When hexagonal ScAuIn (space group P$\bar{6}$2c, no. 190) is calculated with DFT-r2SCAN, the ε$_{2}$ at 0.5 eV excluding the intraband (Drude) term is 25, the ε$_{2}$ at 0.75 eV excluding the intraband (Drude) term is 21, the ε$_{2}$ at 1 eV excluding the intraband (Drude) term is 34, the ε$_{2}$ at 1.25 eV excluding the intraband (Drude) term is 44, the ε$_{2}$ at 1.5 eV excluding the intraband (Drude) term is 37 and the ε$_{2}$ at 2 eV excluding the intraband (Drude) term is 25.

We ran DFT-r2SCAN on hexagonal Sc$_{6}$RuSn$_{2}$ (space group P$\bar{6}$2m, no. 189) and found that its ε$_{2}$ at 3 eV excluding the intraband (Drude) term is 14 and its ε$_{2}$ at 5 eV excluding the intraband (Drude) term is 8.0.

When monoclinic Lu$_{2}$Mo$_{4}$O$_{15}$ (space group P2$_{1}$/c, no. 14) is calculated with DFT-r2SCAN, the V$_{zz}$(Lu) is 8.72 ×10²¹ V/m², the Lu quadrupolar asymmetry parameter η$_{Q}$ is 0.55, the magnitude of C$_{Q}$(Lu) is 736 MHz and the Lu NQR frequency ν$_{NQR}$ (highest line) is 153 MHz.

We ran DFT-r2SCAN on LaZn4Si3 (space group P4/mmm) and found that its per-atom electron population of the occupied La(5d) states is 2.4, its DOS-weighted average of E − E$_{F}$ over occupied La 5d states is -3.64 eV, its per-atom electron population of the occupied La(4f) states is 0.3, its DOS-weighted average of E − E$_{F}$ over occupied La 4f states is -1.71 eV, its per-atom electron population of the occupied Zn(3d) states is 9.9 and its DOS-weighted average of E − E$_{F}$ over occupied Zn 3d states is -8.22 eV.

When cubic Li$_{6}$NiF$_{8}$ (space group Fm$\bar{3}$m, no. 225) is calculated with r²SCAN+U, the cell volume per atom is 9 Å3/atom.

We ran DFT-HSE06 on SrCaZnP2 (space group Cmc21) and found that its calculated minimum vertical gap between the valence and conduction bands is 1.61 eV and its calculated energy gap including spin-orbit interaction is 0.99 eV.

We ran DFT-r2SCAN on trigonal LiTlCuF$_{6}$ (space group P$\bar{3}$1c, no. 163) and found that its magnetic moment is 0.0 μB per atom.

When tetragonal W$_{2}$RhIr$_{9}$ (space group P4/mmm, no. 123) is calculated with DFT-r2SCAN, the average interband ε₂ between 800 and 2500 nm is 72.

When monoclinic C$_{17}$H$_{19}$ClN$_{2}$S (space group Pc, no. 7) is calculated with DFT-HSE06, the calculated energy gap is 5.1 eV.

We ran DFT-r2SCAN on triclinic Ni$_{4}$Rh$_{7}$Ir (space group P$\bar{1}$, no. 2) and found that its average QTAIM atomic volume of Ni is 10.5 Å³, its average QTAIM atomic volume of Rh is 14.0 Å³ and its average QTAIM atomic volume of Ir is 15.2 Å³.

We ran DFT-r2SCAN on triclinic NiCu$_{9}$Au$_{2}$ (space group P$\bar{1}$, no. 2) and found that its cell volume per atom is 12 Å3/atom.

We ran DFT-r2SCAN on Zn3P2S8 (space group P-3m1) and found that its ab-plane hole mass is 1.1 m₀ and its m*$_{h}$,∥c is 1.0 m₀.